{"compound": "Li₅Bi", "space_group": "R32", "system": "(101̄0)-oriented surface, thickness t = 4.5 Å", "method": "DFT (PBEsol)", "remark": "doubtful: it includes the strain energy of another functional's geometry", "surface energy [J/m²]": 0.57}
{"compound": "MnBi₂Se₂Te₂", "space_group": "R3m", "system": "freestanding sheet, thickness 1 layer", "method": "PBE+D3(BJ)", "magnetic moment [μB per atom]": 0.71}
{"compound": "CeZr₃O₈", "space_group": "Pm3̄m", "method": "DFT (PBE)", "volume [Å³ per atom]": 11.8}
{"compound": "Ba₂LaTaO₆", "space_group": "R3̄", "method": "HSE06 hybrid DFT", "theoretical widest gap near the Fermi level [eV]": 5.087, "theoretical gap between filled and empty levels [eV]": 5.087}